tetragonal TiScN2 [P4/mmm], at 10 GPa; rSCAN; computed band gap 0.00 eV
Hg3STe2 [P3m1], +1.5% uniaxial strain along [0001], other dimensions held; PBE+D3; lowest optical phonon at the zone centre (negative if imaginary) 14.62 cm⁻¹
monoclinic Sn2S3Se [Cm], Cm order; PET-OMAD-S+D3(BJ) (machine-learned potential); volume 21.7 Å³ per atom
rhombohedral FeBi2AlO6 [R3]; PET-OMat-S (machine-learned potential) (remark: without LO-TO splitting); highest zone-center phonon 666 cm⁻¹
orthorhombic Zn3MgO4 [Amm2], -3.6% biaxial strain in the (010) plane; SCAN; electron effective mass 0.26 electron masses
rhombohedral GaInSe2Te [R3m], at 1 GPa; LDA; volume 23.5 Å³ per atom
orthorhombic GeSi3O8 [Pmmm]; rigid-ion Morse (force field) (remark: without LO-TO splitting); highest zone-center phonon 1023 cm⁻¹
trigonal BiCd2Br [P3m1]; SevenNet-0 (machine-learned potential) (remark: without LO-TO splitting); highest zone-center phonon 153 cm⁻¹
KLiAu2S2 [Amm2]; PET-MAD-S 1.6+D3(BJ) (machine-learned potential); volume 23.7 Å³ per atom
orthorhombic ZnCd2S3 [Imm2], at 3 GPa; PBEsol+D3(BJ); computed smallest direct gap 1.182 eV
GaP, sheet; LAK; ionization energy 5.56 eV
hexagonal GaLuO3 [P6_3/mmc], -3.6% uniaxial strain along [1-100], other dimensions held; PBEsol; uniaxial stress, positive in tension -10.84 GPa
WNbV2O8 [Cmmm]; LDA; density 6.824 g/cm³; mean distance to the nearest neighbour 1.923 Å; lattice constant a 6.583 Å; lattice constant b 6.706 Å; lattice constant c 5.586 Å; mean distance from the Nb site to its 6 nearest neighbours 2.023 Å
Zn2GaAl3O8 [R-3m]; SevenNet-0 (machine-learned potential) (remark: without LO-TO splitting); highest zone-center phonon 710 cm⁻¹
rhombohedral CsKH6HfO6 [R3]; PBE (remark: doubtful: it relaxed to a cell whose proportions differ from the given one's by over 8%); electron effective mass 0.46 electron masses
monoclinic AlGaNP [Pm], +6.75% shear strain between [010] and [100]; PBE; density of states within about 0.2 eV of the Fermi level 0.071 states/eV per atom; energy relative to the unstrained cell 11.45 meV/atom; shear stress 3.432 GPa